With r²SCAN+rVV10, we obtain for Bi3Sb [Pmm2] an interband ε2 (0.5 eV) of 128, an interband ε2 (0.75 eV) of 87, an interband ε2 (1 eV) of 72, an interband ε2 (1.25 eV) of 54, an interband ε2 (1.5 eV) of 47 and an interband ε2 (2 eV) of 44.
With r²SCAN+rVV10, we obtain for triclinic NbRbH₂Cl₈ [P1̄] a nearest neighbours (H–Cl) of 1.31 Å, a nearest neighbours (Nb–Cl) of 2.36 Å and a nearest neighbours (Rb–Cl) of 3.30 Å.
With r²SCAN+U, we obtain for BiCoPa2O8 [I-4] a net magnetic moment of 0.0 μB/atom.
With r2SCAN, we obtain for monoclinic Mg-Ni-Zn compound Mg₂NiZn₂ [C2/c] an interband ε2 (3 eV) of 12 and an interband ε2 (5 eV) of 3.6.
With r2SCAN, we obtain for Zr2Al [I4/mcm] a plasma frequency of 3.75 eV, a rms Fermi velocity of 3.52 ×10⁵ m/s, a resistivity times mean free path of 13.1 ×10⁻¹⁶ Ω m², a lowest plasma frequency of 3.37 eV, a highest plasma frequency of 4.41 eV and a resistivity times mean free path along best axis of 9.80 ×10⁻¹⁶ Ω m².
Calculations on tetragonal lanthanum manganese rhodium antimonide La₂MnRh₃Sb₄ [P4̄m2] with r2SCAN yield a site moments (Mn) of 3.97 μB.
Calculations on tetragonal Ca-In compound CaIn [I4/mmm] with r2SCAN yield a mean Bader charge (Ca) of 1.30 e and a mean Bader charge (In) of -1.30 e.
Calculations on monoclinic gallium neptunium tin bromide GaNpSn₂Br₈ [P2/m] with r²SCAN+rVV10 yield a volume of 35 Å³/atom.
With r²SCAN+U+rVV10, we obtain for monoclinic rubidium iron palladium chloride RbFe₂PdCl₈ [C2/m] a field gradient Vzz (Rb) of -3.24 ×10²¹ V/m², a field gradient's asymmetry (Rb) of 0.77, a quadrupole coupling size (Rb) of 10.5 MHz, a highest NQR line (Rb) of 5.72 MHz, a field gradient Vzz (Fe) of 4.07 ×10²¹ V/m² and a field gradient's asymmetry (Fe) of 0.78.
Calculations on monoclinic magnesium titanium oxide MgTi₂O₄ [P2₁] with r²SCAN+U yield a largest spin moment within a sphere of 0.65 μB and a best other order less best altermagnet of -66 meV per magnetic atom.
With r2SCAN, we obtain for monoclinic Sr-Pd-Ga compound Sr₄Pd₂Ga₃ [C2/m] a formation energy of -0.5 eV/atom.
Calculations on tetragonal Ca₄SiP₄ [P4₂/nmc] with r2SCAN yield a field gradient Vzz (P) of 6.29 ×10²¹ V/m² and a field gradient's asymmetry (P) of 0.52.
With r²SCAN+rVV10, we obtain for monoclinic lanthanum hafnium selenide LaHfSe₃ [C2/m] a states at Fermi level with spin-orbit coupling of 0.35 per eV per atom.
Calculations on Sr3Ca2Si2N6 [C2/c] with r2SCAN yield an electron mass (along b) of 0.44 m_e, an electron mass (at 19° from [10−1]) of 0.50 m_e and an electron mass (at 4° from [101]) of 0.53 m_e.
With r2SCAN, we obtain for monoclinic PbHfAs₂O₈ [C2/m] a calculated band gap of 4.3 eV.
With r2SCAN, we obtain for orthorhombic cerium rhodium silicide Ce₃Rh₄Si₄ [Immm] an electrons per atom (filled shells, Ce 5d) of 2.2, a band centre from the Fermi level (filled shells, Ce 5d) of -2.69 eV, an electrons per atom (filled shells, Ce 4f) of 1.1, a band centre from the Fermi level (filled shells, Ce 4f) of -0.50 eV, an electrons per atom (filled shells, Rh 4d) of 8.3 and a band centre from the Fermi level (filled shells, Rh 4d) of -2.99 eV.